{"formula": "monoclinic Ta16CaSr7O48(010)", "sg": "Cm", "xc": "r²SCAN", "remark": "may be polar", "E_surf [J/m2]": 1.76}
{"formula": "MnCr2O4", "sg": "Fd-3m", "case": "(100) surface", "xc": "r²SCAN+U+rVV10", "E_surf [J/m2]": 1.73}
{"formula": "monoclinic Bi5InHg2(110)", "sg": "Cm", "xc": "r²SCAN+rVV10", "remark": "perhaps lowered by a distortion", "E_surf [J/m2]": 0.43}
{"formula": "orthorhombic InPd5Y12(101)", "sg": "Immm", "xc": "r²SCAN", "E_surf [J/m2]": 1.12}
{"formula": "triclinic RuAl6Lu17O36(001)", "sg": "P1", "xc": "r²SCAN", "E_surf [J/m2]": 1.47}
{"formula": "monoclinic Zr24P8H(102)", "sg": "P2", "xc": "r²SCAN+rVV10", "E_surf [J/m2]": 2.15}
{"formula": "orthorhombic TiHf3N2(013)", "sg": "Amm2", "xc": "r²SCAN", "E_surf [J/m2]": 2.18}
{"formula": "orthorhombic Zr3Y2Ge4(101)", "sg": "Pnma", "xc": "r²SCAN+rVV10", "E_surf [J/m2]": 1.67}
{"formula": "orthorhombic In3Rh4La2(041)", "sg": "Cmce", "xc": "r²SCAN", "E_surf [J/m2]": 1.23}
{"formula": "trigonal FeLaTeO6(10-10)", "sg": "P-31c", "xc": "r²SCAN+U", "E_surf [J/m2]": 1.12}
{"formula": "monoclinic Fe3Sr8N8(010)", "sg": "C2/m", "xc": "r²SCAN", "E_surf [J/m2]": 0.72}
{"formula": "orthorhombic PtSiSb(112)", "sg": "Pbca", "xc": "r²SCAN", "E_surf [J/m2]": 1.24}
{"formula": "LiCu2O2", "sg": "Pnma", "case": "(001) surface", "xc": "r²SCAN", "E_surf [J/m2]": 0.37}
{"formula": "tetragonal In15Cd8AuGe8As32(121)", "sg": "I-4", "xc": "r²SCAN+rVV10", "E_surf [J/m2]": 0.76}
{"formula": "Ba24CrSn7O40", "sg": "I-4", "case": "(112) surface", "xc": "r²SCAN", "E_surf [J/m2]": 0.63}
{"formula": "CrGe2", "sg": "P6222", "case": "(11-23) surface", "xc": "r²SCAN", "remark": "perhaps lowered by a distortion", "E_surf [J/m2]": 0.75}
{"formula": "orthorhombic Ga2Sr2O5(010)", "sg": "Pbca", "xc": "r²SCAN", "E_surf [J/m2]": 1.23}
{"formula": "orthorhombic RhZr(151)", "sg": "Cmcm", "xc": "r²SCAN", "E_surf [J/m2]": 1.82}
{"formula": "Ni2B", "sg": "I4/mcm", "case": "(211) surface, no spin", "xc": "GGA-PBEsol", "E_surf [J/m2]": 2.57}
{"formula": "ZnInGeAs3", "sg": "C2221", "case": "(110) surface", "xc": "r²SCAN", "E_surf [J/m2]": 0.75}
{"formula": "Ca4Ta6O19", "sg": "I23", "case": "(211) surface", "xc": "r²SCAN", "E_surf [J/m2]": 0.99}
{"formula": "cubic InNa(331)", "sg": "Fd-3m", "xc": "r²SCAN", "E_surf [J/m2]": 0.44}
{"formula": "monoclinic Ir8As23Se(100)", "sg": "Pm", "xc": "r²SCAN", "remark": "may be polar", "E_surf [J/m2]": 1.08}
{"formula": "orthorhombic CdNa2S2(321)", "sg": "Ibam", "xc": "r²SCAN+rVV10", "E_surf [J/m2]": 0.51}
{"formula": "Ca5Rh14B10", "sg": "Fmmm", "case": "(013) surface", "xc": "r²SCAN", "E_surf [J/m2]": 1.93}
{"formula": "Li3Mg5PbBi3", "sg": "R3m", "case": "(02-21) surface", "xc": "r²SCAN", "remark": "may be polar", "E_surf [J/m2]": 0.49}
{"formula": "tetragonal Mo8W(321)", "sg": "I4/mmm", "xc": "r²SCAN", "E_surf [J/m2]": 3.31}
{"formula": "orthorhombic TiTe5(010)", "sg": "Cmcm", "xc": "optB86b-vdW", "E_surf [J/m2]": 0.17}
{"formula": "monoclinic VSe2I2(011)", "sg": "C2/m", "xc": "r²SCAN", "E_surf [J/m2]": 0.04}
{"formula": "monoclinic AuBi23Te24Se24(201)", "sg": "Cm", "xc": "r²SCAN+rVV10", "E_surf [J/m2]": 0.36}
{"formula": "cubic NiV6Si(110)", "sg": "Pm-3", "xc": "r²SCAN", "E_surf [J/m2]": 2.78}
{"formula": "FeAsTe", "sg": "P21/c", "case": "(100) surface, no spin", "xc": "r²SCAN", "E_surf [J/m2]": 0.82}